Calculated properties

γ-InSe (R3m) doped with As on 3.12% of the Se sites (5.3×10²⁰ cm⁻³) (layered bulk, q = 0 dopants in a periodic supercell, site adjacent to 3 In on the −z side of its layer, cell fixed at the host r2SCAN+rVV10 lattice, dopant site 3m, spin-orbit coupling not included) was studied in HSE06 on r2SCAN+rVV10 geometries (remark: not checked against measurements; another form is close in energy, and other methods may prefer it), where its shift of the lowest VBM sublevel (doped − undoped) equals -0.520 eV, its spectral weight of the lowest sublevel of the split valence band edge equals 11 %, its doping-induced shift of the second-lowest sublevel of the split valence band edge equals 0.204 eV and its spectral weight carried by the second-lowest component of the split valence band maximum equals 87 %.

The reaction OH* + AcOH → OAc* + H2O (surface group's replacement) on hydroxylated hexagonal La2O3(0001) surface with 10.0 OH/nm² (periodic surface cell, 1.20 nm²) was studied in rev-vdW-DF2//r2SCAN+rVV10 (remark: not checked against measurements; no saddle was found; the product isn't quite the equation's), where its overall energy barrier including desorption (largest rise from any state to a later one) equals 0.41 eV.

Within RPBE, a Si dangling bond (backed by two O and one Si) near the interface of SiO2 on Si(111) (1.4 Å into the amorphous SiO2 from interface 1, total charge 0, reaction: Si• + HCl → Si-Cl + H) (remark: one path at one site in one model; the released atom ends up bonded, not free; the start was held apart, and is no minimum; more than one step, with one saddle converged; the path dips below its start; not checked against measurements) is found to have an energy barrier from the initial state to the transition state of 0.18 eV.

Within transition-state theory on r2SCAN+rVV10, the Sb monomer at an A step (square microfacet) on Re(0001) (remark: this method missed its lab check on barriers) is found to have a rate constant k(25 °C) per path for terrace hops of 5.9e+10 s⁻¹.